Within PBEsol, CuPt-ordered InAs$_{0.5}$Sb$_{0.5}$ (-1% biaxial strain in the (10-10) plane) is found to have a mean atomic volume of 31.0 Å3/atom.
Within PBE, InGaO$_{3}$ (Cm) (+3% biaxial strain in the (100) plane) is found to have an electron effective mass m* of 0.17 m_e.
Within PBEsol, Hf$_{3}$SnO$_{8}$ (P$\bar{4}$m2) (at 6 GPa) is found to have a calculated energy band gap of 2.72 eV.
Within PBE, CsPbIClBr (Pmmm) is found to have a formation energy from the elements of -1.35 eV per atom.
Within PBE, rhombohedral Ba$_{2}$BiTaO$_{6}$ is found to have a formation energy from the elements of -2.51 eV per atom.
AgCu$_{3}$O$_{2}$ (Cmce) (+2% biaxial strain in the (001) plane) was studied in LDA, where its mean atomic volume equals 13.2 Å3/atom.
ordered Hf$_{0.5}$Zr$_{0.5}$C (Imma) was studied in PET-MAD-S 1.6 (machine-learned potential), where its mean atomic volume equals 12.8 Å3/atom.
A freestanding sheet of NbWS$_{4}$ (+2.4% biaxial strain in its plane) was studied in r²SCAN, where its frequency of the lowest Γ-point optical mode (negative values denote imaginary frequencies) equals 130.7 cm^-1.